Calculations on Al5PSb4 (R3m) (at 4.5 GPa) with PBEsol (remark: without LO-TO splitting) yield a highest-frequency Γ mode without LO–TO splitting of 443 cm^-1.
With PBEsol, we obtain for MgYCo4 (F-43m) (remark: without LO-TO splitting) a highest-frequency Γ mode without LO–TO splitting of 297 cm^-1.
Calculations on Ag2HgBr2I2 (P1) with r2SCAN (remark: without LO-TO splitting) yield a highest-frequency Γ mode without LO–TO splitting of 143 cm^-1.
With PET-OMAD-S+D3(BJ) (machine-learned potential), we obtain for K4SSe (R-3m) (remark: without LO-TO splitting) a highest-frequency Γ mode without LO–TO splitting of 189 cm^-1.
With HSE06, we obtain for MgCd2S3 (P6_3mc) (remark: without LO-TO splitting) a highest-frequency Γ mode without LO–TO splitting of 386 cm^-1.
With r2SCAN, we obtain for CaSb2SnO6 (R3) (remark: without LO-TO splitting) a highest-frequency Γ mode without LO–TO splitting of 717 cm^-1.
Calculations on HfAg2LiNaS4 (P-42m) (+2% biaxial strain in the (001) plane, other dimensions held) with r2SCAN (remark: without LO-TO splitting) yield a highest-frequency Γ mode without LO–TO splitting of 428 cm^-1.
With r2SCAN, we obtain for SnTiZn2O6 (R3) (on the lattice of Zn2HfSnO6) (remark: without LO-TO splitting) a highest-frequency Γ mode without LO–TO splitting of 640 cm^-1.
With SevenNet-0 (machine-learned potential), we obtain for Al2InNAs2 (Cm) (remark: doubtful: it relaxed to a cell whose proportions differ from the given one's by over 8%; without LO-TO splitting) a highest-frequency Γ mode without LO–TO splitting of 560 cm^-1.
Calculations on CaPtAu2 (P4/mmm) with HSE06 (remark: without LO-TO splitting) yield a highest-frequency Γ mode without LO–TO splitting of 242 cm^-1.
With PET-OMat-S (machine-learned potential), we obtain for Zn5Hg2STe6 (R3m) (remark: without LO-TO splitting) a highest-frequency Γ mode without LO–TO splitting of 288 cm^-1.
With HSE06, we obtain for SnZn2AuLa (I4mm) (remark: without LO-TO splitting) a highest-frequency Γ mode without LO–TO splitting of 174 cm^-1.
Calculations on Ag5Ni (Cmmm) (+1.5% biaxial strain in the (001) plane) with HSE06 (remark: without LO-TO splitting) yield a highest-frequency Γ mode without LO–TO splitting of 174 cm^-1.
Calculations on Co5Ni (P2/m) with EAM (force field) (remark: without LO-TO splitting) yield a highest-frequency Γ mode without LO–TO splitting of 317 cm^-1.
With vdW-DF-cx, we obtain for AlInMgO4 (R3m) (remark: without LO-TO splitting) a highest-frequency Γ mode without LO–TO splitting of 706 cm^-1.
With SevenNet-0 (machine-learned potential), we obtain for Hg4Mg2S3Se3 (P2/m) (remark: without LO-TO splitting) a highest-frequency Γ mode without LO–TO splitting of 254 cm^-1.